Computed values

InGaZnO4 in a low-density amorphous state at 4.75 g/cm³, Zn atom (bonded to 4 O; 3.65 Å from the defect) at an O vacancy (charge +2; the missing O was bonded to 1 In, 1 Ga and 1 Zn; nearest metals Zn at 2.0 Å, In at 2.3 Å, Ga at 2.9 Å, Zn at 3.2 Å and Ga at 3.3 Å) / HSE06 on r2SCAN geometries (remark: such values missed their lab check; a learned potential made the glass) / ⁶⁷Zn quadrupolar coupling constant C_Q 42.0 MHz